DFT results

spin-polarised G₀W₀@HSE06 (with r2SCAN+U's spin-orbit coupling added) run on ZnFeO2 [Fdd2], start: HSE06 finished: Eg (HSE06+G0W0+SOC) = 1.28 eV, CBM spin splitting (G0W0+SOC, HSE06 starting point) = 0.00 eV, energy of the lowest unoccupied d state above the CBM (G0W0 on HSE06, with SOC) = 2.97 eV
spin-polarised G₀W₀@HSE06 (with r2SCAN+U's spin-orbit coupling added) run on Cu3MnInSnO6 [C2], start: HSE06 finished: Eg (HSE06+G0W0+SOC) = 2.43 eV, CBM spin splitting (G0W0+SOC, HSE06 starting point) = 0.00 eV, energy of the lowest unoccupied d state above the CBM (G0W0 on HSE06, with SOC) = 3.38 eV
spin-polarised G₀W₀@HSE06 (with r2SCAN+U's spin-orbit coupling added) run on NaCu3MnTeO6 [C2], start: HSE06 finished: Eg (HSE06+G0W0+SOC) = 2.54 eV, CBM spin splitting (G0W0+SOC, HSE06 starting point) = 0.00 eV, energy of the lowest unoccupied d state above the CBM (G0W0 on HSE06, with SOC) = 3.15 eV
spin-polarised G₀W₀@HSE06 (with PBEsol+U's spin-orbit coupling added) run on Ta2VO6 [P42/mnm], start: HSE06 finished: Eg (HSE06+G0W0+SOC) = 1.47 eV, CBM spin splitting (G0W0+SOC, HSE06 starting point) = 0.00 eV, energy of the lowest unoccupied d state above the CBM (G0W0 on HSE06, with SOC) = 0.00 eV
spin-polarised G₀W₀@HSE06 (with r2SCAN+U's spin-orbit coupling added) run on Co2MnO3 [Imm2], start: HSE06 finished: Eg (HSE06+G0W0+SOC) = 2.20 eV, CBM spin splitting (G0W0+SOC, HSE06 starting point) = 0.00 eV, energy of the lowest unoccupied d state above the CBM (G0W0 on HSE06, with SOC) = 1.63 eV
spin-polarised G₀W₀@HSE06 (with r2SCAN+U's spin-orbit coupling added) run on NiN2O2F4 [C2/m], start: HSE06 finished: Eg (HSE06+G0W0+SOC) = 3.74 eV, energy of the lowest unoccupied d state above the CBM (G0W0 on HSE06, with SOC) = 4.59 eV
spin-polarised G₀W₀@HSE06 (with PBEsol+U's spin-orbit coupling added) run on KMoO2 [R-3m], start: HSE06 finished: Eg (HSE06+G0W0+SOC) = 3.66 eV, CBM spin splitting (G0W0+SOC, HSE06 starting point) = 0.00 eV, energy of the lowest unoccupied d state above the CBM (G0W0 on HSE06, with SOC) = 0.00 eV
spin-polarised G₀W₀@HSE06 (with r2SCAN+U's spin-orbit coupling added) run on Cu2Zn2MnSnO6 [Pm], start: HSE06 finished: Eg (HSE06+G0W0+SOC) = 2.37 eV, CBM spin splitting (G0W0+SOC, HSE06 starting point) = 0.00 eV, energy of the lowest unoccupied d state above the CBM (G0W0 on HSE06, with SOC) = 3.85 eV
spin-polarised G₀W₀@HSE06 (with r2SCAN+U's spin-orbit coupling added) run on LiCuMg3Ni3O8 [R-3m], start: HSE06 finished: Eg (HSE06+G0W0+SOC) = 2.42 eV, CBM spin splitting (G0W0+SOC, HSE06 starting point) = 3.12 eV, energy of the lowest unoccupied d state above the CBM (G0W0 on HSE06, with SOC) = 0.00 eV
spin-polarised G₀W₀@HSE06 (with r2SCAN+U's spin-orbit coupling added) run on Ag2MnCO2F6 [P-1], start: HSE06 finished: Eg (HSE06+G0W0+SOC) = 6.14 eV, CBM spin splitting (G0W0+SOC, HSE06 starting point) = 0.14 eV, energy of the lowest unoccupied d state above the CBM (G0W0 on HSE06, with SOC) = 0.00 eV
spin-polarised G₀W₀@HSE06 (with r2SCAN+U's spin-orbit coupling added) run on CdNi3XeO8 [R-3m], start: HSE06 finished: Eg (HSE06+G0W0+SOC) = 3.34 eV, CBM spin splitting (G0W0+SOC, HSE06 starting point) = 0.00 eV, energy of the lowest unoccupied d state above the CBM (G0W0 on HSE06, with SOC) = 2.20 eV
spin-polarised G₀W₀@HSE06 (with r2SCAN+U's spin-orbit coupling added) run on Cu3Mn2SbO6 [C2/m], start: HSE06 finished: Eg (HSE06+G0W0+SOC) = 2.67 eV, CBM spin splitting (G0W0+SOC, HSE06 starting point) = 0.00 eV, energy of the lowest unoccupied d state above the CBM (G0W0 on HSE06, with SOC) = 2.86 eV
spin-polarised G₀W₀@HSE06 (with r2SCAN+U's spin-orbit coupling added) run on Fe2GaVO6 [R3], start: HSE06 finished: Eg (HSE06+G0W0+SOC) = 2.23 eV, CBM spin splitting (G0W0+SOC, HSE06 starting point) = 1.76 eV, energy of the lowest unoccupied d state above the CBM (G0W0 on HSE06, with SOC) = 0.00 eV
spin-polarised G₀W₀@HSE06 (with r2SCAN+U's spin-orbit coupling added) run on Cu2CoO2 [Cccm], start: HSE06 finished: Eg (HSE06+G0W0+SOC) = 3.03 eV, CBM spin splitting (G0W0+SOC, HSE06 starting point) = 0.00 eV, energy of the lowest unoccupied d state above the CBM (G0W0 on HSE06, with SOC) = 0.00 eV
spin-polarised G₀W₀@HSE06 (with r2SCAN+U's spin-orbit coupling added) run on Cu2BeO4 [Fd-3m], start: HSE06 finished: Eg (HSE06+G0W0+SOC) = 2.49 eV, CBM spin splitting (G0W0+SOC, HSE06 starting point) = 5.02 eV, energy of the lowest unoccupied d state above the CBM (G0W0 on HSE06, with SOC) = 0.00 eV